According to PBE0, ordered Mg₀.₂₅Cd₀.₇₅Te (I4̄2m) has a calculated max. energy gap near EF of 2.507 eV and a calculated electronic gap between occupied and empty levels of 2.507 eV.
At the LDA level, the (100) surface of Sr2IrNiO6 (I4/m) (5.5 Å film) shows an electronic density of states near the Fermi level (within about 0.2 eV) of 0.642 states/eV per atom, a spin polarization near the Fermi level of 15.93 % and a maximum local spin moment of 0.785 Bohr magnetons.
According to r²SCAN, Pb_In (next to 6 Cu) in CoCuIn₂ (P6/mmm) (1 in 18) has a substitution energy E_sub of 0.77 eV.
At the DD-RSH-CAM level, K₃H₂GeNO₃ (P1̄) shows a calculated max. energy gap near EF of 7.404 eV and a calculated electronic gap between occupied and empty levels of 7.404 eV.
At the HSE03 level, the (110) surface of Hf3MnIr2 (P4/mmm) (4.6 Å film) (remark: doubtful: it includes the strain energy of another functional's geometry) shows an E_surf of 1.48 J/m².
At the PET-OMat-S (machine-learned potential) level, the (101) surface of FeIn2Se4 (I-42m) (15.4 Å film) shows an E_surf of 0.34 J/m².
According to rMS-RPBEl, Auᵢ⁰ in Ba₂Pt₃AuGa₄ (P4̄m2) (30-atom cell, from the pure elements) (remark: doubtful: it includes the strain energy of another functional's geometry) has a ΔEf of 0.88 eV.
At the r²SCAN level, the (112̄0) surface of InAlO₃ (R3c) (7.7 Å film) shows a calculated bandgap energy of 2.37 eV.